At the rev-vdW-DF2 level, GeS [Cmcm] shows a formation energy of -0.29 eV atom⁻¹. When GeS (Pnma) is measured, the formation enthalpy is -69 kJ/mol (298 K). According to r2SCAN, VCr3N [P4/nmm] has a formation energy of -0.49 eV atom⁻¹. At the r2SCAN level, BaCaMgWN4 [P-1] shows a formation energy of -1.11 eV atom⁻¹. According to optB86b-vdW, LaSbTe [P2_1/m] has a formation energy of -1.31 eV atom⁻¹. At the HSE06 level, NbSbO5 [C2] shows a formation energy of -2.00 eV atom⁻¹. According to r2SCAN, ZnAu2SnS4 [C2/m] has a formation energy of -0.41 eV atom⁻¹. At the HSE06 level, CsPaO3 [R-3] shows a formation energy of -3.18 eV atom⁻¹. According to r2SCAN, Zr3S4 [Cmmm] has a formation energy of -1.81 eV atom⁻¹. At the r2SCAN+rVV10 level, LaBe2N2 [I4/mcm] shows a formation energy of -1.27 eV atom⁻¹. At the r2SCAN level, BeAl2S4 [I-4] shows a formation energy of -1.24 eV atom⁻¹. According to r2SCAN, Os4AlSi3 [P4/mmm] has a formation energy of -0.42 eV atom⁻¹. At the r2SCAN level, NaLiBrCl [R3m] shows a formation energy of -1.91 eV atom⁻¹.